First-principles data

The (015) surface of Zr3Ni4Ge4 (Immm) (no spin) was studied in r2SCAN meta-GGA, where its WF equals 4.14 eV.
the (10-10) hexagonal Zr5GaSn3 surface (P6_3/mcm, No. 193) was studied in DFT (PBEsol), where its WF equals 4.38 eV.
The (114) surface of Li3CuAg4 (I4/mmm) was studied in r2SCAN meta-GGA, where its WF equals 3.65 eV.
Within r2SCAN meta-GGA, the (131) orthorhombic Ti3MoIr2 surface (Cmmm, No. 65) is found to have a WF of 4.49 eV.
the (10-11) rhombohedral LaMg2Ni9 surface (R-3m, No. 166) was studied in r2SCAN meta-GGA, where its WF equals 3.24 eV.
Within r2SCAN meta-GGA, the (112) orthorhombic TiRhAs surface (Pnma, No. 62) is found to have a WF of 4.44 eV.
Within r2SCAN+rVV10, the (001) orthorhombic Y4SiC2 surface (Cmcm, No. 63) is found to have a WF of 3.05 eV.
The (201) surface of SrLaPt (Pnma) was studied in r2SCAN+rVV10, where its WF equals 2.60 eV.
Within r2SCAN meta-GGA, the (110) tetragonal Ho2NiIn surface (P4/mmm, No. 123) (spin polarisation off) is found to have a WF of 3.44 eV.
the (061) orthorhombic Ti2Be2Ga surface (Cmmm, No. 65) was studied in r2SCAN meta-GGA, where its WF equals 4.25 eV.
Within r2SCAN meta-GGA, the (510) monoclinic Rh2PtSn4 surface (C2/m, No. 12) is found to have a WF of 4.55 eV.
Within r2SCAN meta-GGA, the (10-10) trigonal Sc3AgGa2 surface (P-3m1, No. 164) is found to have a WF of 3.55 eV.
Within r2SCAN+rVV10, the (013) surface of Y2Cu2Zn (Immm) is found to have a WF of 3.44 eV.
Within r2SCAN+rVV10, the (0001) surface of Sc5Si3 (P63/mcm) is found to have a WF of 2.73 eV.
Within r2SCAN meta-GGA, the (21-30) surface of Zr2AlN (P63/mmc) is found to have a WF of 3.09 eV.
the (110) orthorhombic Hf3MnN surface (Cmcm, No. 63) was studied in r2SCAN meta-GGA, where its WF equals 3.31 eV.